Within PET-MAD-S 1.6 (machine-learned potential), GaIn4As2N3 [C2/m] is found to have an elastic Debye temperature of 312.0 K.
A neutral O vacancy in Co2NiO4 [I4_1/amd] (28-atom supercell) was studied in PBEsol, where its density of states within about 0.4 eV of the Fermi level equals 0.681 states/eV per atom, its spin polarisation near the Fermi level equals -53.11 %, its net spin moment of the cell equals 7.999 μB and its largest spin moment on one atom equals 1.244 μB.